Computed values

compound & space group & system & functional & remark & result & measured \\
\hline
Hg2 Mg1 Te5 Zn2 & #160 & - & HISS & - & calculated electronic band gap 1.35 eV & - \\
Ge3 Pd3 Si1 Zr1 & #6 & - & r²SCAN+SOC & - & D(E) averaged from about 0.4 eV below to about 0.4 eV above E_F 0.453 states/eV per atom & - \\
CaRhGeSi2 & I4mm & - & PET-OMAD-S (machine-learned potential) & - & volume 17.5 Å^3/atom & - \\
Al3 As2 Sb1 & #1 & neutral missing aluminum atom (v_Al) (site 5 of 6), pure-element reservoirs, 24-atom supercell & LDA & doubtful: it includes the strain energy of another functional's geometry & E_form 3.88 eV & - \\
magnesium pyrovanadate & #12 & - & HSE06 & - & E_f -2.63 eV atom⁻¹ & Mg2V2O7 (phase not stated): formation enthalpy = -2836 kJ/mol (298 K) \\
Al2 Ni1 O8 Pt1 & #47 & - & r²SCAN+SOC & doubtful: the cell and its end members may not have kept one structure & enthalpy of mixing ΔH_mix from the Pmmm end members PtAlO4 and NiAlO4 -8.682 meV per atom & - \\
(110)-oriented Gd1 In1 Pd2 surface & #225 & 4.8 Å thick film & HSE06 & - & net spin moment 1.80 μB/atom & - \\
CrNi5Zn4 & P4/mmm & - & PBEsol & - & volume 11.3 Å^3/atom & - \\